DFT results

## Ga4NAs3 in I-42m
GGA-PBEsol results
calculated band gap: 0.00 eV

## HfSnO3 in R-3
r²SCAN results
calculated band gap: 2.60 eV

## BiNaSe2(001) slab in Fd-3m, thickness t = 12.1 Å
HSE06@PBE results
calculated band gap: 2.07 eV

## Ni2Co in C2/m
GGA-PBEsol results
calculated band gap: 0.00 eV

## rock-salt GaN in Fm-3m, (001) surface, 12.8 Å film
revPBE+D3(BJ) results
remark: doubtful: the gap is so narrow that the bands may be crossed or inverted
calculated band gap: 0.14 eV
experiment: bulk GaN (wurtzite, P63mc): band gap 3.4 eV (at Γ)

## beta-Ge3N4 in P63/m, (0001) surface, 6.1 Å film
DFT-LDA results
calculated band gap: 1.25 eV

## wolframite-type indium tantalate(001) slab, thickness t = 10.3 Å
r²SCAN results
calculated band gap: 3.33 eV

## WTa(010) slab in Cmme, thickness t = 4.6 Å
r²SCAN results
calculated band gap: 0.00 eV

## BaSrAg4O4 in I-4m2
HSE06@PBE results
calculated band gap: 2.85 eV

## SnHfO4(001) slab in P2/c, thickness t = 5.3 Å
HSE06@PBE results
calculated band gap: 3.72 eV

## AuPt3(111) slab in Pm-3m, thickness t = 4.6 Å
GGA-PBEsol results
calculated band gap: 0.00 eV

## Zr3GeO8 in I-42m
PBEsol0 results
calculated band gap: 6.42 eV

## InAlPAs in Cm
HSE06@PBE results
calculated band gap: 1.98 eV

## Hg2TeSe in P-4m2
r²SCANh results
calculated band gap: 0.29 eV

## MoWSeTe3 in C2/m, 2D slab, 2L
HSE06@PBE results
calculated band gap: 1.38 eV

## ZnCdO2 in C222
HSE results
calculated band gap: 1.42 eV